Within DFT (r2SCAN), Nb1 O5 Ti4 (P4/mmm, No. 123) is found to have a density of 5.30 g/cm³, an energy of cohesion of 6.52 eV/atom and a N(EF) of 0.512 per eV per atom. C1 I2 Zr2 (P3m1, No. 156) was studied in r2SCAN+D4, where its density equals 6.42 g/cm³, its E_hull (compound itself excluded from the hull) equals 26 meV/atom and its N(EF) equals 0.07 per eV per atom. Within DFT (r2SCAN), Ge1 Hf1 Nb1 O16 Sm1 Zr4 (P2, No. 3) is found to have a density of 6.43 g/cm³ and an E_hull (compound itself excluded from the hull) of 120 meV/atom. Within hybrid DFT (HSE06), Li2 Mg1 Sb1 Sc1 Sn1 (P3m1, No. 156) is found to have a density of 4.48 g/cm³ and an E_hull (compound itself excluded from the hull) of 55 meV/atom.